* rhombohedral Pb8SSe3Te4 (R-3m, #166): rev-vdW-DF2 calculated smallest direct gap 0.626 eV